Calculated properties

| Crystal | Space group | Method | Surface band gap as a percentage of the bulk gap at the semi-local level [%] |
|---|---|---|---|
| Cu2ZnSiTe2Se2 | C2 | derived from a search for surface states (r2SCAN) | 0.00 |